First-principles data

Calculations on Sr3WO6 (R-3) with r2SCAN meta-GGA yield a vibrational frequency with the highest IR intensity of 338 cm⁻¹, a band strength A of the most intense IR absorption of 3321 km/mol, a combined IR intensity of all vibrational modes of 9288 km/mol and a highest LO frequency of the IR-active modes of 682 cm⁻¹.
Calculations on WMoTe4 (Cmm2) with r2SCAN+rVV10 and r2SCAN yield a vibrational frequency with the highest IR intensity of 239 cm⁻¹, a band strength A of the most intense IR absorption of 136 km/mol, a combined IR intensity of all vibrational modes of 421 km/mol and a highest LO frequency of the IR-active modes of 285 cm⁻¹.
Calculations on alpha-YSF (P4/nmm) with r2SCAN meta-GGA yield a vibrational frequency with the highest IR intensity of 226 cm⁻¹, a band strength A of the most intense IR absorption of 697 km/mol, a combined IR intensity of all vibrational modes of 1436 km/mol and a highest LO frequency of the IR-active modes of 436 cm⁻¹.
With r2SCAN+rVV10 and r2SCAN, we obtain for As2Se2S (C2/m) a vibrational frequency with the highest IR intensity of 54 cm⁻¹, a band strength A of the most intense IR absorption of 735 km/mol, a combined IR intensity of all vibrational modes of 3022 km/mol and a highest LO frequency of the IR-active modes of 351 cm⁻¹.